Computed values

| compound | space group | method | remark | highest phonon wavenumber at q = 0 (without LO–TO splitting) [cm^-1] |
|---|---|---|---|---|
| TiCoNiGa | F-43m | GGA-PBEsol | without LO-TO splitting | 263 |
| Cr2Hf2C3 | C2/m, No. 12 | GGA-PBEsol | without LO-TO splitting | 751 |